Simulation summary

1. triclinic Hg3Al2Br8 (P-1): r²SCAN+D4 E_f -0.94 eV per atom
2. hexagonal FeIr2Sb2 (P-6m2): DFT (PBE) E_f 0.12 eV per atom
3. tetragonal Cs3CrO4F (I4/mcm): r2SCAN meta-GGA E_f -2.33 eV per atom
4. orthorhombic Sc2Mo3Si4 (Pnma): r2SCAN meta-GGA E_f -0.74 eV per atom
5. orthorhombic GdMnB4 (Cmmm): r2SCAN meta-GGA E_f -0.61 eV per atom
6. tetragonal CsAsTeO6 (P4_122): r2SCAN meta-GGA E_f -1.37 eV per atom
7. tetragonal NaCu5Se3 (P4/nmm): HSE06 hybrid DFT E_f -0.39 eV per atom
8. tetragonal Ca2Mn2AsCl5 (P-4m2): r²SCAN+U+rVV10 E_f -1.77 eV per atom
9. cubic NiBe5 (F-43m): r2SCAN meta-GGA E_f -0.24 eV per atom
10. ZrCo3Si6 (Cmcm), no spin: DFT (PBE) E_f -0.56 eV per atom
11. tetragonal Cs2Hg6S7 (P4_2nm): r²SCAN+rVV10 E_f -0.54 eV per atom
12. AgHgOI (P21/c): r²SCAN+rVV10 E_f -0.33 eV per atom
13. Li5Cu2Al (R-3m): DFT (PBE) E_f -0.10 eV per atom
14. orthorhombic BaGeOTeSe (P2_12_12_1): HSE06+D3 E_f -1.57 eV per atom
15. monoclinic CaMn4O8 (C2/m): r²SCAN+U E_f -2.17 eV per atom
16. orthorhombic La3Pt2Ge5 (Cmcm): r2SCAN meta-GGA E_f -0.99 eV per atom